Formula & Symmetry & System & Functional & Result \\
\hline
monoclinic lithium silver manganese oxide (LiAg3Mn2O6) & C2/m, monoclinic & (13-1) surface plane & r2SCAN+U & energy change upon H2O adsorption on a metal or metalloid ion -0.85 eV; energy change upon NH3 adsorption on a metal or metalloid ion -1.07 eV; ΔΔE_ads(H2O − NH3) at a metal/metalloid ion site 0.22 eV \\
cubic Li4Pd3Ga intermetallic & Im-3m, cubic & (110) surface plane & r²SCAN & surface energy γ 0.91 J/m² \\
monoclinic Mn9Co8NiAl18 intermetallic & C2/m, monoclinic & - & r²SCAN & net magnetization 0.63 μ_B/atom \\
monoclinic Bi2(SeO3)2(SeO4) & C2/c, monoclinic & phosphorus atom occupying a selenium lattice site & r2SCAN, against HSE06's band edges & acceptor ionization energy ΔEA from the valence band edge 1.16 eV; deepest defect energy level (above the VBM or below the CBM, whichever is closer) 1.16 eV \\